First-principles data

W3NbS2Se6 (space group P3m1), Br_Se defect (site 1 of 6), 1 in 18
functional: r2SCAN+D3(BJ)
lattice parameter a: 3.299 Å
c-axis lattice parameter: 25.46 Å
average distance from the dopant site to its 3 nearest neighbors: 2.634 Å
volume change per atom: -0.760 %

La3YO6 (space group Cm), neutral Y-on-La antisite (site 2 of 3), 30-atom cell
functional: hybrid DFT (HSE06)
calculated max. energy gap near E_F: 5.374 eV
calculated HOMO-LUMO gap: 5.374 eV

Co4HfZrSi4 (space group Cmmm)
functional: DFT-PBE
compression modulus: 188 GPa

CaHBr (space group P4/nmm), two-dimensional crystal, 2 layers
functional: DFT (LDA)
IP: 6.86 eV

CdInAlO4 (space group Imma)
functional: DFT-PBE
theoretical density: 6.005 g/cm3
mean nearest-neighbour distance: 2.026 Å
lattice parameter a: 6.095 Å
cell parameter along the b axis: 6.434 Å
c-axis lattice parameter: 8.977 Å
mean nearest-neighbour (NN) distance of aluminum for a coordination number of 6: 1.981 Å

ordered Sr0.25Ca0.75F2 (space group Pm-3m)
functional: DFT (r2SCAN)
lattice parameter a: 5.541 Å

ordered In0.75Ga0.25Se (space group P3m1)
functional: PBE+D3(BJ)
lattice parameter a: 3.964 Å
c-axis lattice parameter: 16.58 Å

SnGe2O6 (space group C2/c), (001)-oriented surface, 7.9 Å film
functional: DFT (LDA)
conduction band minimum below the vacuum level: 6.46 eV